## strontium tungsten oxide in Cmc2_1, (110) facet, t_film = 3.7 Å
hybrid DFT (HSE06) results
electron affinity: 1.29 eV

## Sc8TeS3 in I4mm
DFT (r2SCAN) results
volume: 21.9 Å³ per atom

## Ti4W4Co4Ni3Pt in Immm
MACE-MPA-0 (machine-learned potential) results
bulk modulus: 216 GPa

## SrAl4Ga2 in Pmm2
DFT (PBEsol) results
remark: doubtful: the cell and its end members may not have kept one structure
energy of mixing from SrGa6 and SrAl6 in the P4/mmm structure: -19.60 meV/atom